First-principles data

| formula | space group | functional | lattice energy [kJ/mol] |
|---|---|---|---|
| Li(CF4)3(PF6) | P-1 | r2SCAN+rVV10 | 163.3 |